Simulation summary

Formula & Space group & Theory & E$_{form}$ [eV atom⁻¹] \\
\hline
ThOsBr & P-3m1, trigonal & r2SCAN+rVV10 & -0.99 \\
BaGe6 & R-3c & r²SCAN & -0.13 \\
PdTeSe & P3m1, trigonal & r2SCAN+rVV10 & -0.34 \\
Th$_3$Rh$_2$CdPb$_3$ & P6$_3$mc, hexagonal & r²SCAN & -0.59 \\